Computed values

| Formula | Symmetry | Theory | Remark | Result |
|---|---|---|---|---|
| Sb2 Sc5 Sn2 | Cmce, No. 64 | DFT-r2SCAN | - | d(log moment)/d(log volume) -0.38; bulk modulus −V(∂P/∂V) 73.5 GPa |
| Ho7 I12 Pt1 | R-3, No. 148 | r²SCAN+rVV10 | - | bulk modulus 25 GPa |
| Dy1 Na3 Nd2 Te6 | C2/m, No. 12 | r²SCAN+rVV10 shifted to the HSE06 gap | - | refractive index in the long-wavelength limit 2.64; ε_inf 6.98; real refractive index (589 nm) 3.02; long-wavelength refractive-index anisotropy 0.176; Δn at 589 nm 0.331; absorption threshold for vertical transitions at α = 1 μm⁻¹ 2.71 eV |
| CoNi3Rh2 | C2/m | DFT-r2SCAN | - | Ni–Ni nearest-neighbor distance 2.51 Å; closest Co–Rh contact distance 2.53 Å; closest Ni–Rh contact distance 2.53 Å |
| Fe1 O11 P4 | P-1, No. 2 | DFT-HSE06 | - | max abs(m) in Fe atomic spheres 3.48 Bohr magnetons |
| Ag8 Au1 Zn2 | C2/m, No. 12 | DFT-r2SCAN | metallic, and in good metals electrons carry most of the heat | ratio of bulk modulus to shear modulus 4.17; longitudinal sound velocity 3.65 km/s; transverse wave speed cT 1.56 km/s; mean sound velocity vm 1.76 km/s; θD 205 K; amorphous limit of the lattice thermal conductivity 0.58 W m-1 K-1 |
| Ca1 In2 Pd3 | P63/mmc, No. 194 | DFT-r2SCAN | - | magnitude of the In quadrupole coupling constant 176 MHz; highest NQR transition frequency for In 29.3 MHz |
| Se6 Ta3 Y1 | P6322, No. 182 | DFT-r2SCAN | - | cell volume per atom 22.6 Å³/atom |
| Ca5 Ga4 In1 | P4/mmm, No. 123 | DFT-r2SCAN | - | Re εr at 633 nm wavelength -12; imaginary relative permittivity (2nk) at 633 nm 12 |
| Cr1 Ge1 Ir2 | I4/mmm, No. 139 | DFT-r2SCAN | - | resistivity–mean free path product along the worst axis 30.3 ×10⁻¹⁶ Ω m² |
| Ca1 Cu1 Sc1 Te3 | P21/m, No. 11 | r²SCAN + SOC | - | valence-band spin splitting 0.00 meV; valence-band spin-splitting constant 0.00 eV Å; spin splitting of the conduction band 0.00 meV; k-linear conduction-band spin-splitting coefficient 0.00 eV Å |
| As1 Bi1 Hf1 Ti1 | P-6m2, No. 187 | DFT-r2SCAN | - | density of states at the Fermi level with spin-orbit coupling 0.32 per eV per atom |
| Al1 Si1 Zr4 | I422, No. 97 | DFT-r2SCAN | - | formation energy -0.60 eV per atom |
| Br2 F4 K1 V1 | C2/m, No. 12 | r²SCAN+rVV10 | - | closest V–F contact distance 1.79 Å; closest V–Br contact distance 2.43 Å; closest K–F contact distance 2.75 Å |
| Cu2 Se1 Te2 Zr1 | C2/m, No. 12 | DFT-r2SCAN | - | VB1–VB2 splitting 0.26 eV |
| C10H14N2O6S2 | P21/c, No. 14 | DFT-HSE06 | - | theoretical electronic band gap 3.74 eV |
| Bi3 O9 Sb1 Ti1 | P21, No. 4 | DFT-r2SCAN | - | mean net atomic charge of Bi from Bader analysis 2.00 e; mean net atomic charge of Ti from Bader analysis 2.31 e; mean net atomic charge of Sb from Bader analysis 3.05 e; mean net atomic charge of O from Bader analysis -1.26 e |
| SrBeTh2N4 | Cmcm | DFT-r2SCAN | - | closest Be–N contact distance 1.63 Å; closest Th–N contact distance 2.30 Å; closest Sr–N contact distance 2.72 Å |
| Fe1 Pd12 Zr3 | P4/mmm, No. 123 | DFT-r2SCAN | - | magnetic moment 0.00 μ_B/atom |
| Ag2 Ga1 In1 La4 | R-3m, No. 166 | DFT-r2SCAN | - | closest La–Ga contact distance 3.18 Å; closest La–Ag contact distance 3.23 Å; closest La–In contact distance 3.39 Å |
| Ag2 Au9 Pt1 | P4/mmm, No. 123 | DFT-r2SCAN | - | Pt 5d partial density of states at the Fermi level per eV per Pt atom 0.25; Ag 4d partial density of states at the Fermi level per eV per Ag atom 0.031; Au 5d partial density of states at the Fermi level per eV per Au atom 0.080 |
| Ag6 Al1 Sn1 | P4/mmm, No. 123 | DFT-r2SCAN | - | colour parameter L* 91; CIE a* 1; CIELAB b* 15; metric chroma C*ab 15 |
| Ag1 P1 S2 | C2/c, No. 15 | DFT-r2SCAN | - | closest P–S contact distance 2.09 Å; closest Ag–S contact distance 2.41 Å |
| GaO | Imm2 | r²SCAN + SOC | - | r2SCAN-calculated gap including spin-orbit effects 2.09 eV |
| NaCr2PaO8 | I-4m2 | DFT-r2SCAN | - | electron effective mass m* 3.20 m_0 |
| Pu2TcPt3Si4 | P-4m2 | DFT-r2SCAN | - | average atomic basin volume of plutonium from Bader analysis 19.6 Å3; average atomic basin volume of technetium from Bader analysis 18.2 Å3; average atomic basin volume of platinum from Bader analysis 23.1 Å3; average atomic basin volume of silicon from Bader analysis 11.7 Å3 |
| NaS3 | P21/c | DFT-r2SCAN | - | mean net atomic charge of Na from Bader analysis 0.87 e; mean net atomic charge of S from Bader analysis -0.29 e |
| Ag2 As1 Mg2 O6 | C2/m, No. 12 | DFT-r2SCAN | - | average on-site plus induced spin moment μs per Ag 0.38 Bohr magnetons |
| Ga3 Ni1 Rh4 | R-3m, No. 166 | DFT-r2SCAN | - | principal EFG component Vzz at the Ni site 7.60 ×10²¹ V/m²; electric field gradient asymmetry η at the nickel nucleus 0.00; magnitude of the Ni quadrupole coupling constant 29.8 MHz; highest NQR transition frequency for Ni 14.9 MHz |
| beta-MoB2 | - | DFT-r2SCAN | - | optical absorption per unit volume of a small spherical particle in water between 400 and 700 nm 14 μm²/μm³; optical absorption per unit volume of a small spherical particle in water between 700 and 1350 nm 6.5 μm²/μm³ |
| Cs1 Mn1 Sb1 | P4/nmm, No. 129 | r²SCAN+rVV10 shifted to the HSE06 gap | - | theoretical energy difference ΔE (absorption onset minus band gap) 0.25 eV; absorption threshold for vertical transitions at α = 10 μm⁻¹ 2.19 eV; linear absorption coefficient (direct transitions, 589 nm) 5.2 per μm; ideal PCE at 0.5 μm absorber thickness (direct transitions only) 26.6 % |
| Co3 Nb1 Ti4 | Pmmm, No. 47 | DFT-r2SCAN | - | optical absorption per unit volume of a small spherical particle in water between 400 and 700 nm 10 μm²/μm³; optical absorption per unit volume of a small spherical particle in water between 700 and 1350 nm 4.1 μm²/μm³ |